formula & case & theory & remark & ΔETS (vs. separated reactants) [eV] \\
\hline
a-HfO2 (6.7 OH/nm²) & reaction Ti(NMe2)4 → Ti(NMe2)3* + NMe2* (Ti(NMe2)4 = tetrakis(dimethylamido)titanium), slab cell with a surface area of 1.19 nm² & rev-vdW-DF2//r2SCAN+rVV10 & r2SCAN+rVV10 missed its lab check on barriers; a lower path may exist; one patch of a glass that a learned potential made & -0.23 \\